DFT results

Crystal, System, Functional, Remark, log10 of the rate constant from the adsorbed state in s⁻¹ at 250 °C
O-terminated TiN(111) with 1 ML O on the sites of the next N layer and H on 1/3 of the O atoms, "reaction Ru(cymene)(chd) → C16H21Ru* + H* (by C-H scission; Ru(cymene)(chd) = (1,3-cyclohexadiene)(p-cymene)ruthenium), 10 Pa gas pressure, 0.93 nm² cell", transition-state theory on rev-vdW-DF2//r2SCAN+rVV10, this method missed its lab check on sticking probabilities; crowded by its periodic images; with estimated vibrations, -14.2